Simulation summary

According to r²SCAN, CaMg$_{3}$Si$_{4}$O$_{12}$ (C2) (remark: signs depend on the cell's orientation) has a piezoelectric strain coefficient (d14) of 1.9 pC/N, a piezoelectric strain coefficient (d16) of 0.7 pC/N, a piezoelectric strain coefficient (d21) of 0.2 pC/N, a piezoelectric strain coefficient (d22) of 2.2 pC/N, a piezoelectric strain coefficient (d23) of -1.0 pC/N and a piezoelectric strain coefficient (d25) of 2.2 pC/N. According to r2SCAN+rVV10, tetragonal Cs2PdI2Br4 (I4/mmm, #139) has a mean phonon frequency (Cs) of 49 cm-1, a mean phonon frequency (Pd) of 155 cm-1, a mean phonon frequency (I) of 66 cm-1 and a mean phonon frequency (Br) of 106 cm-1. According to r2SCAN+rVV10, matlockite-type CaHBr has a vibrational free energy (50 K) of 76 meV/atom, a vibrational free energy (100 K) of 73 meV/atom, a vibrational free energy (200 K) of 58 meV/atom, a vibrational free energy (298 K) of 35 meV/atom, a vibrational free energy (600 K) of -69 meV/atom and a vibrational free energy (1000 K) of -258 meV/atom. According to HSE, Rb$_{2}$CrCl$_{5}$·H$_{2}$O (Pnma) has an electronic permittivity of 2.70, a refractive index of 1.64, a birefringence of 0.058, a reflectance below the gap of 0.059 and an electronic polarisability of 21.3 Å³ per formula unit.